Crystal  Symmetry  Case  Theory  Remark  Result
thortveitite (Sc2Si2O7)  C2/m  (110) surface, 15.4 Å film  GGA-PBE  -  electron affinity 3.18 eV
orthorhombic ZrTiNbN<sub>3</sub> (010) surface  #44  t<sub>film</sub> = 4.4 Å  GGA-PBEsol  -  mean distance to the nearest neighbour 2.140 Å; distance between the film's outermost nuclei 2.523 Å; shortest distance between two atoms 2.129 Å
monoclinic Mn<sub>2</sub>Fe<sub>2</sub>Co (100) surface  #12  t<sub>film</sub> = 11.5 Å  GGA-PBEsol  -  surface energy 3.26 J/m2
rhombohedral GaAlPSb (11-20) surface  #160  t<sub>film</sub> = 8.3 Å  GGA-PBE  -  ionization energy 5.01 eV
rhombohedral Na<sub>2</sub>ClBr (11-20) surface  #166  t<sub>film</sub> = 11.9 Å  DFT-LDA  -  surface energy 0.39 J/m2
orthorhombic CdHg<sub>5</sub>Zn<sub>2</sub>S<sub>4</sub>Se<sub>4</sub>  #38  -  PET-OMAD-S (machine-learned potential)  -  energy of formation -0.37 eV/atom
orthorhombic NbTi<sub>3</sub>O<sub>8</sub>  #65  vanadium substitutional on Ti (site 1 of 2), 1 in every 6 substituted  GGA-PBEsol  -  density of states within about 0.4 eV of the Fermi level 0.358 states/eV per atom; spin polarisation near the Fermi level 45.51 %; net spin moment of the cell 2.677 μB
CuAu-type NaBi (110) surface  -  t<sub>film</sub> = 9.6 Å  AM05  doubtful  density of states within about 0.2 eV of the Fermi level 0.391 states/eV per atom
tetragonal Si<sub>2</sub>CGe  #115  Ga substitutional on Si, dopant: Ga, 6.25%  GGA-PBE  -  lattice constant c 5.270 Å; mean distance from the doped site to its 2 nearest neighbours 2.140 Å; change in volume per atom -0.460 %
trigonal Al<sub>2</sub>GaB<sub>3</sub>N<sub>3</sub>P<sub>3</sub> (10-10) surface  #157  t<sub>film</sub> = 14.3 Å  PBE0@PBE  -  calculated band gap 2.80 eV
rhombohedral Ru<sub>2</sub>Pt  #155  Au substitutional on Ru (next to 6 Pt and 6 Ru), 1 in every 16 substituted  r²SCAN  -  density of states within about 0.4 eV of the Fermi level 1.137 states/eV per atom
monoclinic Si<sub>2</sub>CO<sub>6</sub>  #5  -  MACE-MPA-0 (machine-learned potential)  -  bulk modulus 90 GPa